- CaMg4La5 (P4/mmm), (110) surface, 5.6 Å film: DFT-PBEsol work function 3.31 eV
- (10-10)-oriented Sc3Ru3BP2 surface (No. 189), 16.9 Å film: r2SCAN+SOC (remark: doubtful: it includes the strain energy of another functional's geometry) surface energy 2.18 J/m2
- Bi2Sb2S3Te3, Pb_Bi defect in a sheet, 1 in 4: SCAN+rVV10 (remark: doubtful) work function 5.44 eV
- Ta2AuAl (No. 123): MACE-MPA-0 (machine-learned potential) (remark: without LO-TO splitting) highest zone-center phonon frequency 270 cm-1